Computed values

Q: What does r²SCAN ΔSCF give for the nearest metal to an H on metal at an O vacancy holding one H (charge -1; with two electrons trapped on metals) in amorphous In-Ga oxide (In:Ga = 3:1) (remark: not checked against measurements; a learned potential made the glass; most sites may ionize in a larger cell; some sites aren't minima in HSE06; most sites are probably less stable than at charge +1)?
A: The 1σ spread of the In 3d core-level binding-energy shift over 7 sites where that atom is In is 0.36 eV.

Task: estimate the rev-vdW-DF2 result for the surface reaction H2O2(ads) → 2 OH(ads) on Rh(111) with PF3 preadsorbed at a coverage of 3.0 nm⁻² (1.01 nm² cell) (remark: not checked against measurements).
Answer: reaction energy with each species adsorbed separately -2.81 eV

Task: estimate the optB86b-vdW on r²SCAN geometries result for Zr migration by the vacancy mechanism in Ti5Si3 (space group P63/mcm) (on Ti's site, paired with a vacancy of Ti) (remark: not checked against measurements; a structure wasn't relaxed in its final electronic state; activation energies built on it missed their lab check).
Answer: migration barrier E_m (∥ [001]) 2.80 eV, upper limit on the migration energy for diffusion in all three dimensions 3.65 eV and maximum saddle-point energy of the dopant-moving jumps, with the lowest dopant–vacancy pair as zero 2.56 eV

Task: estimate the DFT-PBEsol result for the band of the Hf-Cl stretch of Cl bonded to Hf (the higher in wavenumber of 2 such; one mode per cell) at the reacting site before the step O-H* + O-HfCl3* → (O)2HfCl2* + HCl (earlier: HfCl4 binds at O-H and loses Cl as HCl) on amorphous InGaZnO4 slab bearing 6.9 OH per square nanometer of surface (1.2 nm² cell) (remark: not checked against measurements; one small patch, and a learned potential made the glass; rough, from few k-points).
Answer: IR intensity per cell summed over both in-plane directions 32 km/mol

Task: estimate the result of a collision-limit estimate on ωB97M(2)//PBE0-D3(BJ) for the gas-phase reaction [InMe2(OtBu)]2 → 2 InMe2(OtBu) (remark: not checked against measurements).
Answer: log10 of the upper limit to the high-pressure-limit rate constant (s⁻¹) at 200 °C -3.9, log10 of the upper limit to the high-pressure-limit rate constant (s⁻¹) at 300 °C 0.3 and log10 of the upper limit to the high-pressure-limit rate constant (s⁻¹) at 400 °C 3.2

Q: What does ωB97M-V/C-PCM//B3LYP-D4 give for the aqueous cleavage of the Si-O bond of Si(OH)3-OC(O)CH3 (a cluster model of deposited SiO2) by HF with H3O⁺ (3 further explicit waters, etchant at 1 mol/L, its parts already together, associative path) (remark: this method missed its lab check; the change with temperature is unreliable)?
A: The log10 of the per-bond transition state theory rate in s⁻¹ at 80 °C with 1 M preformed etchant complex is 3.5.

Task: estimate the DFT-HSE06 result for a defect pair of an oxygen monovacancy and yttrium on the aluminum site (V_O–Y_Al) in α-alumina (space group #167) (in its lowest form at each charge) (remark: not checked against measurements).
Answer: lowest principal value of the force dipole tensor at defect charge q = 0 (positive when it dilates the crystal) 8.4 eV, second-largest principal component of the elastic dipole tensor for charge state 0 (positive if the defect expands the lattice) 18.3 eV and maximum eigenvalue of the elastic dipole tensor P_ij for q = 0 (positive = expansive) 19.5 eV

Task: estimate the r²SCAN+rVV10 on rescaled rev-vdW-DF2 geometries result for subsurface P migration toward the Si-terminated (111) surface of TiSi2 (C54) (axes a < b < c, 1.5 P atoms/nm², from its most stable site up to 2.15 Å deep to that on the surface) (remark: not checked against measurements; the clean surface is partly reconstructed; a host atom moved far off its site; metastable, as a structure with a displaced host atom lies over 1 eV lower; the saddle leads to a state with a displaced host atom).
Answer: overall energy barrier without zero-point correction 0.68 eV

Task: estimate the ωB97M-V//r²SCAN+rVV10 result for RuO4 adsorbed on an α-cristobalite SiO2(101) slab carrying 4.9 F per nm² (coverage 0.61 per nm², intact) (remark: not checked against measurements).
Answer: binding energy to the surface (negative if bound) -0.36 eV

Q: What does DFT-r2SCAN give for osmium diffusion via vacancies in vanadium nitride (VN) (space group #187) (on N's site, paired with a vacancy of N) (remark: not checked against measurements; activation energies built on it missed their lab check)?
A: The barrier to migration parallel to the (001) plane is 3.93 eV, the upper limit on the migration energy for diffusion in all three dimensions is 3.97 eV and the maximum saddle-point energy of the dopant-moving jumps, with the lowest dopant–vacancy pair as zero is 3.93 eV.

Q: What does r²SCAN ΔSCF give for an O atom (neighbours Ga at 1.81 Å (which has 4 O), Ga at 1.82 Å (4 O), Zn at 2.03 Å (5 O)) in amorphous oxide with a metal composition of In:Ga:Zn = 1:4:1 (defect-free, quenched sample 3) (remark: not checked against measurements; a learned potential made the glass)?
A: The oxygen 1s core-level binding energy minus its mean value in the film without defects is 0.17 eV.

Task: estimate the RPBE//rev-vdW-DF2 result for Ru–CH3C(O)CHC(CH2)O bond cleavage in Ru(CH3C(O)CHC(CH2)O)(acac)2*, giving Ru(acac)2* and CH3C(O)CHC(CH2)O*, on ruthenium(10-11) (acac: acetylacetonate) (remark: this method puts whole depositions too far uphill; close to its periodic image, so may depend on the cell's size).
Answer: reaction energy with each species adsorbed separately -0.28 eV

Q: What does harmonic transition-state theory on optB88-vdW//rev-vdW-DF2 give for CH3CH2I(ads) → C2H5(ads) + I(ads) on Mo(110) at a Br precoverage of 5.3 nm⁻² (1.12 nm² cell) (remark: the same calculation in rev-vdW-DF2 missed its lab check on clean surfaces' barriers; the layer rearranges into a higher form than its reference, and a lower one may exist)?
A: The log10(k_f/s⁻¹) at 200 °C is 9.3, the log10(k_f/s⁻¹) at 300 °C is 10.0, the log10(k_f/s⁻¹) at 400 °C is 10.4 and the log10 of the reverse rate constant in s⁻¹ at 300 °C, per site at unit coverages is 0.0.

Task: estimate the rev-vdW-DF2 result for Sb adatom on bare TiN(111), Ti-terminated (remark: not checked against measurements; the program warned about an electronic state).
Answer: ΔE_ads from the free atom (negative = exothermic) -4.877 eV

Task: estimate the r²SCAN + transition-state theory result for H_i in a-In-Si-O (In:Si = 5:1) (155-atom sample no. 6) (remark: a learned potential made the glass; the activation energy is too high, to judge by measurements on In-Ga-Zn oxides).
Answer: log D (base 10, D in cm²/s) for the +1 charge state at 100 °C -21.8, log D (base 10, D in cm²/s) for the +1 charge state at 200 °C -17.4, log D (base 10, D in cm²/s) for the +1 charge state at 300 °C -14.6 and log D (base 10, D in cm²/s) for the +1 charge state at 400 °C -12.6

Task: estimate the RPBE on r²SCAN geometries result for the recoil ejection of N from the surface of β-Si3N4(10-10) slab carrying 4.5 NH2 and 4.5 NH per square nanometer (kick along the outward normal to the N atom, which has 3 N-Si bonds to the surface and lies 2.70 Å below the highest atom, 1.32 nm² cell at 0 K) (remark: not checked against measurements).
Answer: single-point removal energy of neutral N with no geometry optimization 10.47 eV

Task: estimate the ωB97M-V/SMD//B3LYP-D4 result for the fourth transition state in the aqueous cleavage of the Hf-O bond of Hf(OSiH3)2(OH)-OSiH3 (a cluster model of a silicate of Hf) by HF2⁻ (3 further explicit waters, etchant at 1 mol/L, a path on which the metal first binds the new group; at this point: Hf-O breaks).
Answer: Wiberg bond index of the Hf–O bond to the leaving group 0.05, charge of the central Hf in Knizia's intrinsic atomic orbital scheme 1.81 e and IAO partial charge of the leaving oxygen atom -0.89 e

Task: estimate the r²SCAN+rVV10 result for chlorotrimethylsilane on the bare TiC(100) surface (coverage 0.82 per nm², intact) (remark: this method missed its lab check; at best metastable, as a reacted form is lower in r2SCAN+rVV10).
Answer: binding energy to the surface (negative if bound) -0.63 eV

Task: estimate the ωB97M-V//ωB97X-D3(BJ) result for the RhCl(PF3)2·(CH3)2NNH2 adduct preceding gas-phase protolysis to Rh(CH3N(CH3)NH)(PF3)2 and HCl (singlet) (remark: not checked against measurements).
Answer: enthalpy at 298 K with respect to the infinitely separated reactants -161.7 kJ mol⁻¹

Task: estimate the result of a mean-field microkinetic model on r²SCAN+rVV10//rev-vdW-DF2 (worse than guessing on published processes) for thermal ALD of TiSi on Si-terminated TiSi(210) (axes b < c < a) from TiBr4, then Si2Cl6, then H2 (doses: 10 Pa for 2 s then 100 Pa for 10 s then 100 Pa for 10 s, with 5 s purges) (remark: this model missed its lab check; some by-products' volatility is assumed; no growth of TiSi; that may be false, as this functional puts deposition too far uphill; not yet steady).
Answer: net Si growth per cycle at 200 °C 0.036 atoms/nm² and net Si growth per cycle at 400 °C 0.011 atoms/nm²

Task: estimate the HSE06 on r²SCAN geometries result for an O atom (bonded to 2 Ga and 1 Zn at 1.85 to 2.02 Å) (the lower in coupling of 2 such) in amorphous oxide with a metal composition of In:Ga:Zn = 1:3:6 (defect-free, quenched sample 5) (remark: such values missed their lab check; a learned potential made the glass; the sign means little, as η is near 1).
Answer: ¹⁷O quadrupolar coupling constant C_Q 3.35 MHz

Q: What does PBEsol at r²SCAN's lattice give for a defect pair of an arsenic monovacancy and carbon on the arsenic site (V_As–C_As) in ZB gallium arsenide (charge +2, Cs symmetry)?
A: The ⟨d(C–Ga)⟩ (defect C, 3 neighbors, 64-site cell, 1 k-point) is 2.018 Å.

Task: estimate the r²SCAN+rVV10 result for Sn-alloyed polar Pca2₁ ZrO2 with Sn on 6.25% of cation sites (clamped to the polar phase's (001) plane at +2% biaxial strain, in its own lowest orientation, one quasi-random Zr30Sn2O64 cell) (remark: not checked against measurements).
Answer: theoretical VBM–CBM gap (counting any defect levels) 4.26 eV

Q: What does r²SCAN ΔSCF give for an added Si atom (bonded to 4 O at 1.62 to 1.72 Å; 2.9 Å into the amorphous Al2O3 from the electrode's outer plane) at Si on Al's site (2.9 Å into the amorphous Al2O3 from the electrode's outer plane) in a stack of amorphous Al2O3 between TaN(001) electrodes with 4.8 more O per nm² (remark: atoms' shifts narrowly missed their lab check; one small model of the interface; the stack has a lower, rebuilt form; the oxide's binding energies are probably too high)?
A: The Si 2p BE (vs. E_F, calibrated to one measured line) is 103.46 eV.